Simulation summary

Calculations on the PbFCl-type LaSF (001)/tetragonal ZnGeAs2 (100) heterojunction with r2SCAN+rVV10 with HSE06 band edges yield a valence band offset of the film with respect to the substrate of -2.44 eV and a conduction band offset of the film with respect to the substrate of -1.11 eV.
Calculations on the InxGa1−xSb (x = 0.6875)–InSb heterointerface on In0.625Al0.375Sb(001) with HSE06 + spin-orbit coupling yield a conduction band offset of the second layer with respect to the first layer of 0.0802 eV, a valence band offset of the first layer with respect to the second layer of -0.0700 eV, a computed Eg(first layer) of 0.101 eV and a computed Eg(second layer) of 0.111 eV.
Calculations on the InxGa1−xAs (x = 0.5625)–In0.75Al0.25As0.875P0.125 heterointerface on InAs(001) with HSE06 + spin-orbit coupling yield a conduction band offset of the second layer with respect to the first layer of 0.309 eV, a valence band offset of the first layer with respect to the second layer of 0.238 eV, a computed Eg(first layer) of 0.208 eV and a computed Eg(second layer) of 0.755 eV.
With r2SCAN+rVV10, we obtain for a body-centered cubic Na (110)/monoclinic AlWO4 (20-1) junction a smallest cross-interface atomic separation of 2.18 Å and an interface dipole of -2.62 eV.
Calculations on the CdS1−xSex (x = 0.875)–ZnxCd1−xTe (x = 0.9375) heterointerface on ZnTe(001) with HSE06 + spin-orbit coupling yield a conduction band offset of the second layer with respect to the first layer of 1.31 eV, a valence band offset of the first layer with respect to the second layer of -0.837 eV, a computed Eg(first layer) of 1.44 eV and a computed Eg(second layer) of 1.91 eV.
Calculations on Fm-3m PbSe(110) on P21/m ZrS3(001) with r2SCAN+rVV10 yield an ideal work of separation of 0.300 J/m², a smallest cross-interface atomic separation of 3.35 Å and an interface dipole of -0.0990 eV.
With r2SCAN+rVV10, we obtain for a H-phase Ti2AlN (0001)/hexagonal MoS2 (0001) junction (remark: this method failed a lab check: work of separation) an ideal work of separation of 2.05 J/m².
Calculations on P6222 NbGe2(0001) on Ibam SiSe2(010) with r2SCAN+rVV10 with HSE06 band edges (remark: this method failed a lab check: a barrier's change between two metals on one substrate) yield a φBn of 0.781 eV and a φBp of 1.88 eV.
With r2SCAN+rVV10, we obtain for Li2ScZn4 (#139) a work of adhesion Wad on MgO(001) (r2SCAN+rVV10) of 0.89 J/m² and a Wad/W_coh with MgO(001) (r²SCAN+rVV10) of 0.37.
With r2SCAN+rVV10 with HSE06 band edges, we obtain for the cubic CoAl2O4 (100)/cubic SrTiO3 (100) heterojunction a valence band offset of the film with respect to the substrate of 0.390 eV and a conduction band offset of the film with respect to the substrate of 2.14 eV.
Calculations on a cubic NbC (100)/tetragonal GeO2 (100) junction with r2SCAN+rVV10 (remark: this method failed a lab check: work of separation) yield an ideal work of separation of 1.39 J/m².
Calculations on Im-3m Nb(110) on P21/c Pb2O3(100) with r2SCAN+rVV10 with HSE06 band edges (remark: this method failed a lab check: a barrier's change between two metals on one substrate) yield a φBn of 0.600 eV and a φBp of 1.39 eV.
Calculations on the GaGeTe/HfS2 vdW heterojunction with r2SCAN+rVV10 with HSE06 band edges yield a conduction band offset of the top layer with respect to the bottom layer of 1.03 eV.
Calculations on Fm-3m Pt(111) on P4/mmm Ca3BN3(110) with r2SCAN+rVV10 with HSE06 band edges (remark: this method failed a lab check: a barrier's change between two metals on one substrate) yield a φBn of 1.06 eV and a φBp of 0.233 eV.
With r²SCAN, we obtain for La3Pb (Pm-3m) (remark: the magnetic order is undecided) a net spin moment of 0.28 Bohr magnetons per atom.
Calculations on the CdBr2/SnSe2 vdW heterojunction with r2SCAN+rVV10 yield an Eb of 10.4 meV Å⁻², a van der Waals gap of 3.58 Å and an interface dipole of -0.0468 eV.